PBEsol+D3(BJ) gives the (11-20) surface of In3AsSb2 in P-3m1 (4.1 Å film) (remark: doubtful: it includes the strain energy of another functional's geometry) an E_surf of 0.74 J m⁻².